Calculated properties

formula; symmetry; method; magnetization M [μ_B/atom]
Cs2I; I41/amd; PBE; 0.00